Q: What does r²SCAN+rVV10 give for YTa₆Cl₁₈ in R-3?
A: The energy above the hull (EAH) is 0.0 meV atom⁻¹, the atomization energy per atom is 4.90 eV atom⁻¹, the density is 4.85 g/cm^3 and the heat of formation with spin-orbit effects included is -1.776 eV atom⁻¹.